| Crystal | Symmetry | Functional | Total magnetic moment per atom [μ_B/atom] |
|---|---|---|---|
| Sr2RhSbO6 | P21/c | PBE | 0.00 |
| δ′-Ti2N | I41/amd | PBE | 0.00 |
| Sc2Ti3Ni9In5 | C2 | r2SCAN | 0.00 |
| Co8Al | R-3 | r2SCAN | 1.64 |
| NbSeF | P63mc | r2SCAN | 0.00 |
| BaHfN2 | P4/nmm | r2SCAN+rVV10 | 0.00 |
| Ba2InBr5 | I4/mcm | r2SCAN+rVV10 | 0.00 |
| Ta5VS4 | Aem2 | r2SCAN+rVV10 | 0.00 |